ordered Hf0.5Zr0.5O2 (Pc, no. 7), Ti_Hf-C_O associate, atomically ordered alloy, global-minimum geometry for each charge state q / hybrid DFT (HSE06) (remark: not checked against measurements) / ΔE_f (q = +2, E_F = E_VBM) at a hydrostatic volume change ΔV/V_0 = -1.5% -6 meV / ΔE_f (q = +2, E_F = E_VBM) at a hydrostatic volume change ΔV/V_0 = +1.5% -11 meV / strain-induced shift in formation energy under -2% in-plane biaxial strain on (001), q = +2, E_F = E_VBM -34 meV / strain-induced shift in formation energy under +2% in-plane biaxial strain on (001), q = +2, E_F = E_VBM -52 meV / change in defect formation energy at -1% strain under uniaxial stress along [100], charge state +2, Fermi level at the VBM -11 meV / change in defect formation energy at +1% strain under uniaxial stress along [100], charge state +2, Fermi level at the VBM 8 meV
4H-SiC (P63mc), Cl on C's site next to P on C's site, in its lowest form at each charge / hybrid DFT (HSE06) (remark: not checked against measurements) / ΔE_f (q = -1, E_F = E_VBM) at a hydrostatic volume change ΔV/V_0 = -1.5% 591 meV / ΔE_f (q = -1, E_F = E_VBM) at a hydrostatic volume change ΔV/V_0 = +1.5% -581 meV / strain-induced shift in formation energy under +2% in-plane biaxial strain on (001), q = -1, E_F = E_VBM -1556 meV / formation energy at -1% strain under [100] uniaxial stress relative to the unstrained crystal, charge state -1, energetically most favourable orientation, Fermi level at the valence band maximum 176 meV / formation energy at +1% strain under [100] uniaxial stress relative to the unstrained crystal, charge state -1, energetically most favourable orientation, Fermi level at the valence band maximum -347 meV